DFT results

Task: estimate the HISS result for Zn on Hf's site near the interface of amorphous HfO2 on amorphous InGaZn4O7 (1.0 Å into the amorphous HfO2 from interface 1, at a site bonded to 5 O) (remark: one site in one model; a metastable level in HSE06; the glass itself may hold the carrier; the same calculation in HSE06 missed its lab check).
Answer: trap energy ET − EV for the 0/-1 transition, with respect to the a-InGaZn₄O₇ valence band 2.50 eV

Task: estimate the TASK result for defect complex V_O + 2 H near the heterointerface of an amorphous Al₂O₃ film on amorphous InGaZn₄O₇ (distance from interface 2 into the amorphous InGaZn₄O₇: 0.2 Å) (remark: one site in one model; a metastable level in HSE06; includes a wider rearrangement of the stack; the same calculation in HSE06 missed its lab check).
Answer: trap energy ET − EV for the +1/0 transition, with respect to the a-InGaZn₄O₇ valence band 1.47 eV